First-principles data

LAK on r2SCAN geometries gives an In atom (neighbours O at 2.05, 2.08, 2.11, 2.24 and 2.26 Å; nearest metal In at 2.99 Å; 4.43 Å from the defect) at an O vacancy holding one H (charge 0; as H on metal; the missing O was bonded to 2 In and 2 Zn; nearest metals In at 1.8 Å, In at 2.2 Å, Zn at 2.3 Å, Zn at 2.5 Å and Ga at 4.0 Å) in reduced-density amorphous InGaZnO$_4$ (ρ = 5.24 g cm⁻³) (remark: not checked against measurements; a learned potential made the glass; the isotropic part lacks core polarization; this form is never the stable one in HSE06) a ¹¹⁵In isotropic hyperfine coupling constant of 57.2 MHz, a smallest-magnitude eigenvalue of the In-115 hyperfine matrix of 54.8 MHz, a ¹¹⁵In hyperfine interaction along the principal axis of second-strongest coupling of 55.3 MHz and an A$_{max}$(¹¹⁵In) (hyperfine principal value of largest magnitude) of 61.7 MHz.